First-principles data

SevenNet-l3i5 (machine-learned potential) run on Pd₉MnNb₂ [#123], neutral antisite niobium on the palladium sublattice (site 4 of 4), 24-atom supercell, referenced to the pure elements finished: ΔEf = 0.64 eV